Simulation summary

Q: What does ωB97X-D3(BJ) give for the gas-phase protolysis Mo((CH3)3CN)2Cl2 + CH3OH → Mo((CH3)3CN)2(CH3O)Cl + HCl?
A: The Mo-O distance (new bond in the first product) is 1.88 Å, the Mo-O Mayer bond order (new bond in the first product) is 0.88, the Hirshfeld charge on the Mo in the first product is 0.76 e, the H-Cl distance (new bond in the second product) is 1.28 Å and the H-Cl Mayer bond order (new bond in the second product) is 0.99.

Q: What does r2SCAN+rVV10//rev-vdW-DF2 give for SiFN(CH₃)₂(ads) on Ti₅Si₃(0001) with Si/Ti termination (remark: the same calculation in rev-vdW-DF2 missed its lab check; run without spin, with rev-vdW-DF2's change with spin added; the program warned about an electronic state)?
A: The formation energy (against CH4(g), NH3(g), SiH4(g), HF(g) and H2(g)) is -1.73 eV.

Q: What does r2SCAN ΔSCF on r2SCAN+rVV10 geometries give for a C atom (bonded to 2 H, N and C; one of 2 alike) of intact adsorbed SiH3(NEt2) on hydroxylated monoclinic HfO2(-111), with 2.3 terminal OH and 2.3 bridging OH per nm² (coverage 0.76 per nm²) (remark: its lab check passed, but had no case like this)?
A: The core-level C 1s binding energy (from the vacuum level of the adsorbate-free surface, calibrated to one measured line) is 289.80 eV.

Task: estimate the r2SCAN on HSE06 geometries result for a Rh-for-Zr substitution (RhZr) in baddeleyite (ZrO₂) (charge +2, spin 3/2, about C1 symmetry, nucleus: Zr with 7 O at 2.03 to 2.29 Å, 3.8 Å from the atom with the most spin) (remark: hardly checked against measurements for such a metal; a lower, rearranged state exists; the isotropic part lacks core polarization; in a test radical the isotropic part was over 25% off the all-electron value).
Answer: axial ⁹¹Zr hyperfine coupling b (A∥ = a + 2b) 0.35 MHz

Task: estimate the harmonic transition-state theory on r2SCAN+rVV10//rev-vdW-DF2 result for SiCl₄* dissociation into SiCl₃* and Cl* on Si-terminated TaSi₂(101̄2) with 15.7 preadsorbed F atoms per nm² (1.53 nm² surface supercell) (remark: the same calculation in rev-vdW-DF2 missed its lab check on clean surfaces' barriers; the surface itself rearranges; the layer rearranges into a lower form than its reference; the layer has a lower arrangement that the search missed; the barrier may be far too high, as the path may not begin at the reactant's lowest pose; counts from the reactant's rearranged layer; the top may be too high, as its layer is in a higher form than the reactant's; the search may have missed a lower arrangement of the layer; may include a further rebuilding of the surface; may be too fast, as any rise to the separated fragments isn't counted).
Answer: log10 of the forward rate constant in s⁻¹ (200 °C) -10.3, log10 of the forward rate constant in s⁻¹ (300 °C) -6.5 and log10 of the forward rate constant in s⁻¹ (400 °C) -3.7

Task: estimate the r2SCAN+rVV10 result for Ge(100)-(2×1) with one OH and one H on each dimer (OH all on the same side of the row) and adsorbed MoF₆ (intact molecule, surface coverage 0.78 nm^-2) (remark: the gap nearly closes, so it's sensitive to the cell and method).
Answer: deformation energy of the surface 0.28 eV, deformation energy of the adsorbate 1.31 eV, interaction energy of the deformed adsorbate and surface -2.53 eV and nonlocal dispersion term of the adsorption energy -0.36 eV

Task: estimate the LAK on r2SCAN geometries result for a Zn atom (bonded to 4 O; 2.99 Å from the defect) at an O vacancy (charge +2; the missing O was bonded to 2 Ga and 1 Zn; nearest metals Zn at 1.8 Å, Ga at 2.1 Å, Ga at 2.6 Å, Zn at 3.0 Å and Ga at 3.3 Å) in a-GaZnO (Ga:Zn = 2:1) (remark: such values missed their lab check; a learned potential made the glass; the sign means little, as η is near 1).
Answer: quadrupole coupling C_Q of ⁶⁷Zn 20.4 MHz

Q: What does DD-PBE0 on r2SCAN geometries give for Co_i in amorphous Sc₂O₃ (charge state 0, averaged over cells) (remark: not checked against measurements; a learned potential made the glass; a lower path may be missing)?
A: The barrier to migrate 10 Å from its lowest site is 1.85 eV.